1. rhombohedral ordered YP0.8Sb0.2 in #166, -4.5% biaxial strain in the (10-10) plane, other dimensions held: DFT (PBEsol) density of states within about 0.2 eV of the Fermi level 0.168 states/eV per atom, energy relative to the unstrained cell 67.88 meV/atom, mean in-plane stress, positive in tension -11.41 GPa
2. monoclinic ordered Mg0.5Cd0.5S0.5Te0.25Se0.25 in #6: DFT (PBEsol) theoretical smallest direct gap 1.123 eV
3. monoclinic ordered RbSr0.5Ca0.5As0.5P0.5 in #6, -1.5% uniaxial strain along [100]: DFT (PBEsol) mean electron mass 0.24 electron masses
4. orthorhombic Ir6Zn3Al2Ga in #65: DFT (PBEsol) volume 13.4 Å³ per atom
5. orthorhombic Hf2TaSi2Ge in #65: r²SCAN+SOC volume 17.1 Å³ per atom
6. rhombohedral SrB2PbO6 in #148: r2SCAN meta-GGA volume 12.7 Å³ per atom
7. hexagonal MoPd7 in #187: HSE06 hybrid DFT density of states within about 0.2 eV of the Fermi level 0.592 states/eV per atom, shear modulus (Hill average) 61.13 GPa, Young's modulus (Hill average) 166.6 GPa, elastic constant C11 297.9 GPa, elastic constant C12 163.4 GPa, elastic constant C13 136.3 GPa
8. trigonal In2AlN3 in #156, +1.5% uniaxial strain along [0001]: LAK hole mass (harmonic mean over directions) 0.401 m_e
9. tetragonal Cs2HI in #127, +1% biaxial strain in the (001) plane: PET-OMAD-S+D3(BJ) (machine-learned potential) volume 37.9 Å³ per atom
10. rhombohedral ordered K0.5Li0.5NbO3 in #146: HSE06 hybrid DFT theoretical smallest direct gap 5.602 eV
11. orthorhombic Zr2TiCo2Si3 in #36, -1% biaxial strain in the (001) plane: r2SCAN meta-GGA density of states within about 0.4 eV of the Fermi level 0.724 states/eV per atom, energy relative to the unstrained cell 3.517 meV/atom, mean in-plane stress, positive in tension -3.820 GPa
12. rhombohedral ordered Hg0.2Mg0.8S0.2Se0.8 in #160: PET-MAD-S 1.6 (machine-learned potential) energy of formation -1.25 eV per atom